| compound | symmetry | functional | remark | result |
|---|---|---|---|---|
| Immm V3B4(001) on P42/mnm SnO2(110) | - | r2SCAN+rVV10 with HSE06 band edges | this method failed a lab check: a barrier's change between two metals on one substrate | electron Schottky barrier -0.358 eV; hole Schottky barrier 3.21 eV |
| GaSb/AlAsSb (Sb content 50%) heterostructure on a (001) AlAs$_{0.55}$Sb$_{0.45}$ substrate | - | HSE06 + spin-orbit coupling | - | E$_{c}$(AlAs$_{0.5}$Sb$_{0.5}$) - E$_{c}$(GaSb) -0.0240 eV; E$_{v}$(GaSb) - E$_{v}$(AlAs$_{0.5}$Sb$_{0.5}$) 0.940 eV; calculated band gap E$_{g}$ of GaSb 0.650 eV; calculated band gap E$_{g}$ of AlAs$_{0.5}$Sb$_{0.5}$ 1.57 eV |
| rhombohedral TaHfC$_{2}$ | R-3m, no. 166 | r2SCAN | - | bulk elastic modulus 294 GPa |
| fcc Pt(100) on cubic SrO(100) | - | r2SCAN+rVV10 | this method failed a lab check: work of separation | ideal work of separation 1.29 J m-2 |
| Au/CdSe(10-10) | - | r2SCAN | - | interfacial energy 0.525 J m-2 |
| hexagonal MnSb(10-11) on tetragonal BaTe$_{3}$(100) | - | r2SCAN+rVV10 | - | minimum distance across the interface d$_{min}$ 2.59 Å; potential step due to the interface dipole -1.50 eV |
| tetragonal MgF$_{2}$(101) on rosiaite-type PbSb$_{2}$O$_{6}$(10-11), coincidence cell 2 | - | r2SCAN+rVV10 | - | ideal work of separation 0.838 J m-2; minimum distance across the interface d$_{min}$ 1.99 Å; potential step due to the interface dipole 0.116 eV |
| KPaN2 | R-3m | HSE06 | - | calculated smallest direct gap 3.65 eV |
| ZnSe/Hg$_{0.375}$Zn$_{0.625}$S$_{0.6875}$Se$_{0.3125}$ heterostructure on a (001) GaAs substrate | - | HSE06 + spin-orbit coupling | - | E$_{c}$(Hg$_{0.375}$Zn$_{0.625}$S$_{0.6875}$Se$_{0.3125}$) - E$_{c}$(ZnSe) -0.824 eV; E$_{v}$(ZnSe) - E$_{v}$(Hg$_{0.375}$Zn$_{0.625}$S$_{0.6875}$Se$_{0.3125}$) 0.115 eV; calculated band gap E$_{g}$ of ZnSe 2.32 eV; calculated band gap E$_{g}$ of Hg$_{0.375}$Zn$_{0.625}$S$_{0.6875}$Se$_{0.3125}$ 1.61 eV |
| TiN(001)/MgO(001) (rock salt structure) | - | r2SCAN+rVV10 with HSE06 band edges | - | electron Schottky barrier 2.78 eV |
| orthorhombic W$_{4}$V$_{4}$Ti$_{3}$ScB$_{8}$C$_{4}$ | Pmm2, no. 25 | r2SCAN | - | crystal density 8.67 g/cm^3; energy relative to competing phases 39 meV atom⁻¹; E$_{coh}$ per atom 6.93 eV atom⁻¹; density of states at the Fermi energy 0.36 per eV per atom |
| CaTa4N3 | R-3m | r2SCAN | - | ΔE$_{f}$ -1.11 eV atom⁻¹ |
| tetragonal Co$_{5}$Fe$_{8}$B$_{2}$ | I4$_{1}$/amd, no. 141 | r2SCAN | - | misfit strain for the best simple symmetry-preserving match to GaAs(001) 1.1 % |
| tetragonal SrB$_{2}$F$_{8}$ | P-4n2, no. 118 | G₀W₀@r2SCAN (with r2SCAN's spin-orbit coupling added) | - | calculated G0W0+SOC direct band gap 13.74 eV; smallest vertical gap minus band gap by single-shot GW including spin-orbit effects 0.06 eV |
| scheelite CaWO$_{4}$(001) on SiO$_{2}$(001) (P4$_{3}$2$_{1}$2) | - | r2SCAN+rVV10 | - | minimum distance across the interface d$_{min}$ 1.62 Å |
| F-43m ZnS(100) on Aem2 Bi2TeO5(100) | - | r2SCAN+rVV10 with HSE06 band edges | - | E$_{v}$(ZnS) - E$_{v}$(Bi$_{2}$TeO$_{5}$) 0.930 eV; E$_{c}$(ZnS) - E$_{c}$(Bi$_{2}$TeO$_{5}$) 1.25 eV |